First-principles data

| compound | symmetry | method | remark | excess enthalpy over a mechanical mixture of Fd-3m ZnTa2N4 and Fd-3m ZnNb2N4 [meV per atom] |
|---|---|---|---|---|
| NbTaZnN4 | Imma | DFT-HSE06 | doubtful: it includes the strain energy of another functional's geometry | -0.761 |